First-principles data

Crystal	Case	Method	Remark	Result
WSe2 monolayer covered by a parallel-oriented MoSe2 monolayer in AbA BcB registry	sites lettered from the bottom, anions in capitals, strained to a common lattice, doped by two symmetric gates, carriers at 300 K, atoms held fixed, steps are vacuum above minus below, each extrapolated to the plane midway between the outermost atoms	r²SCAN+rVV10	this method missed its lab check	electrostatic potential step with 3×10¹³ holes per cm² -119.9 mV; electrostatic potential step with 1×10¹³ holes per cm² -96.6 mV; electrostatic potential step with 0.3×10¹³ holes per cm² -87.2 mV; electrostatic potential step with no carriers -82.9 mV; electrostatic potential step with 0.3×10¹³ electrons per cm² -109.1 mV; electrostatic potential step with 1×10¹³ electrons per cm² -162.1 mV
a 4-layer stack of MoSe2 in AbA BcB AbA BcB stacking	sites lettered from the bottom, anions in capitals, doped by two symmetric gates, carriers at 300 K, atoms held fixed, steps are vacuum above minus below, each extrapolated to the plane midway between the outermost atoms	rev-vdW-DF2	the same calculation in r2SCAN+rVV10 missed its lab check	electrostatic potential step with 3×10¹³ holes per cm² -51.5 mV; electrostatic potential step with 1×10¹³ holes per cm² -60.9 mV; electrostatic potential step with 0.3×10¹³ holes per cm² -58.1 mV; electrostatic potential step with no carriers -55.0 mV; electrostatic potential step with 0.3×10¹³ electrons per cm² -55.6 mV; electrostatic potential step with 1×10¹³ electrons per cm² -53.3 mV
3-layer stack of BN in Ab Bc Ca stacking	registry given bottom first, anions in caps, symmetric dual-gate FET doping, electronic T = 300 K, frozen ions, top-minus-bottom vacuum offset with both sides extrapolated to the slab center (halfway between the outermost atoms)	r²SCAN+rVV10	this method missed its lab check	electrostatic potential step with 3×10¹³ holes per cm² 17.5 mV; electrostatic potential step with 1×10¹³ holes per cm² 84.0 mV; electrostatic potential step with 0.3×10¹³ holes per cm² 180.2 mV; electrostatic potential step with no carriers 237.6 mV
a 3-layer stack of H-MoTe2 in AbA BcB CaC stacking	sites lettered from the bottom, anions in capitals, doped by two symmetric gates, carriers at 300 K, atoms held fixed, steps are vacuum above minus below, each extrapolated to the plane midway between the outermost atoms	rev-vdW-DF2 with spin-orbit coupling	the same calculation in r2SCAN+rVV10 missed its lab check	electrostatic potential step with 3×10¹³ holes per cm² -22.3 mV; electrostatic potential step with 1×10¹³ holes per cm² -54.6 mV; electrostatic potential step with 0.3×10¹³ holes per cm² -92.8 mV; electrostatic potential step with no carriers -118.9 mV; electrostatic potential step with 0.3×10¹³ electrons per cm² -109.2 mV; electrostatic potential step with 1×10¹³ electrons per cm² -88.9 mV